crystal, space group, case, theory, remark, total magnetic moment per atom [μB per atom]
CoFeSnTi, F-43m, -, r2SCAN+rVV10, doubtful, 0.43
FeIrTi2, Fm-3m, "(110) surface plane, film thickness 6.4 Å", DFT (r2SCAN), doubtful, 0.18
B3CCo2Gd2, P1, -, DFT (r2SCAN), -, 1.83
double perovskite La2NiO6Ru, -, -, r2SCAN+rVV10, -, 0.40
GdPdSb, P63mc, "(10-10) surface, 3.9 Å film", DFT (r2SCAN), -, 2.41
Al2FeRu, Fm-3m, -, PBEsol+SOC, -, 0.29
ScCrAs2, R-3m, "(11-20) surface, 7.5 Å film", hybrid DFT (HSE06), -, 0.86
Be5MnTe6, Cm, -, DFT (r2SCAN), -, 0.42